formula	space group	case	functional	remark	result
Al-on-Si substitutional center near the interface of SiO2 with the polar basal planes of 4H-SiC	-	4H-SiC(000-1)/SiO2, C face, interface 2, 1.4 Å inside the SiC, site coordination 4 C	TASK	one site in one model; one charge is only metastable; includes a wider rearrangement of the stack; the same calculation in HSE06 missed its lab check	transition level above valence band of 4H-SiC (+1/0) -1.38 eV
hydroxyl-terminated α-Al2O3(0001), 15.3 bridging OH per nm²	-	reaction O-H* + VCl4 → O-VCl3* + HCl (first ligand exchange), in-plane supercell area 1.37 nm²	transition-state theory on r²SCAN+rVV10	this method missed its lab check on barriers; other bonds change too	log10 of the rate constant of crossing the barrier in s⁻¹ (from the adsorbed state, 100 °C) -1.7; log10 of the rate constant of crossing the barrier in s⁻¹ (from the adsorbed state, 200 °C) 1.4; log10 of the rate constant of crossing the barrier in s⁻¹ (from the adsorbed state, 300 °C) 3.4; log10 of the rate constant of crossing the barrier in s⁻¹ (from the adsorbed state, 400 °C) 4.9
C on N's site beside a vacancy of N in free-standing monolayer h-BN	-	-	rev-vdW-DF2	the conduction band edge is a weakly bound state; such values missed their lab check	transition level below conduction band (+1/0) 4.46 eV; transition level below conduction band (0/-1) 0.41 eV
amorphous phase of In-Ga-Zn-O with 1:1:4 cation stoichiometry	-	O atom (neighbours Ga at 1.87 Å (which has 5 O), Zn at 2.02 Å (4 O), Ga at 2.10 Å (5 O), In at 2.25 Å (5 O)), sample 6, generated by quenching, no defect introduced	HSE06 ΔSCF on r²SCAN geometries	not checked against measurements; a learned potential made the glass	core-level O 1s binding-energy shift (relative to its element's mean in the defect-free film) -0.14 eV
amorphous In-Ga oxide (In:Ga = 1:2)	-	O atom (bonded to 2 In and 1 Ga at 1.82 to 2.12 Å), defect-free, quenched sample 6	HSE06 on r²SCAN geometries	such values missed their lab check; a learned potential made the glass	quadrupole coupling C_Q of ¹⁷O 5.19 MHz
HfO2	Pca21	F on O's site next to Ti on Hf's site, charge 0, spin 1/2, on the O site with 3 Hf at a mean 2.10 Å, about C1 symmetry, nucleus: Ti with 6 O at 2.04 to 2.39 Å and 1 F at 2.15 Å, part of the defect and with the most spin	DFT-HSE06	the electron may be partly the host's own	net spin on the atom (in its Voronoi cell) 0.911 electrons; net s spin on the atom (in its PAW sphere) 0.005 electrons; net p spin on the atom (in its PAW sphere) 0.006 electrons; net d spin on the atom (in its PAW sphere) 0.882 electrons
cubic Mg3CdTe4	No. 215	Sb_Mg, ordered alloy	DD-RSH-CAM	-	distance from the Sb atom to its nearest neighbour, Te (charge +3) 2.76 Å; displacement of the Sb atom from the lattice site (charge +3) 0.01 Å; distance from the Sb atom to its nearest neighbour, Te (charge +2) 2.85 Å; displacement of the Sb atom from the lattice site (charge +2) 0.01 Å; distance from the Sb atom to its nearest neighbour, Te (charge 0) 2.93 Å; displacement of the Sb atom from the lattice site (charge 0) 0.84 Å
amorphous SiO2 with 4.1 OH per nm²	-	band of the O-C stretch of CH3 bonded to O (mixed with the Si-O stretch of O bonded to Hf and Si; the 3rd highest in wavenumber of 3 such; 2 modes per cell) at the reacting site before the step O-H* + O-Hf(OMe)3* → (O)2Hf(OMe)2* + MeOH (earlier: Hf(OMe)4 monomer binds at O-H and loses OMe as MeOH), 1.5 nm² cell	r²SCAN+rVV10	such values missed their lab check in r2SCAN+rVV10; one small patch, and a learned potential made the glass	harmonic wavenumber of the band's lowest mode 1035 cm-1; harmonic wavenumber of the band's highest mode 1048 cm-1